First-principles data

- Ca₂SbBr(112̄0) surface in P6̄m2, No. 187, 10.6 Å film: SCAN electron affinity 3.11 eV
- lutetium(III) fluoride(112̄0) surface in P3̄m1, No. 164, 3.9 Å film: GGA-PBEsol electron affinity 2.23 eV